Computed values

r²SCAN run on aluminum [Fm-3m, No. 225], bound vacancy–sulfur pair, S adjacent to 9 Al finished: vibrational energy ħω of S in the fixed host (lowest of three modes) = 16 meV, vibrational energy ħω of S in the fixed host (middle of three modes) = 16 meV, vibrational energy ħω of S in the fixed host (highest of three modes) = 23 meV